| crystal | space group | case | method | Cr magnetic moment [μB] |
|---|---|---|---|---|
| Al3Sc | Pm-3m | Cr on Al's site | RPBE on r²SCAN geometries | 3.22 |